Simulation summary

Nb<sub>2</sub>TiS<sub>6</sub> (space group P-3m1) by PBEsol with the coupling to phonons => Sommerfeld coefficient γ 27.15 mJ/(mol K²)
Al<sub>3</sub>Pt<sub>6</sub>TiSc<sub>2</sub> (116) surface (space group I4/mmm) by r²SCAN => work function 4.25 eV